First-principles data

1. hemimorphite (Zn4Si2O7(OH)2·H2O): DD-r²SCANH with spin-orbit coupling calculated E_gap 7.53 eV
2. Be8Si8Sb15As (C2): HSEsol calculated E_gap 0.87 eV
3. Li60BiTa11O60 (C2/m): HSE06 hybrid DFT calculated E_gap 4.58 eV
4. Ba4Sn3O10 (Cmce): DD-RSH-CAM with spin-orbit coupling calculated E_gap 6.17 eV
5. BaAg3Ga2 (Cmcm): r2SCAN meta-GGA calculated E_gap 0.00 eV
6. Nb5Se2 (I4/mmm): r²SCAN+D4 calculated E_gap 0.00 eV
7. Zn3MoN4 (Pmn21), start: r²SCAN: GW (G0W0 from r²SCAN) calculated E_gap 3.33 eV
8. Ag8Al8SeS15 (C2): r2SCAN meta-GGA calculated E_gap 2.43 eV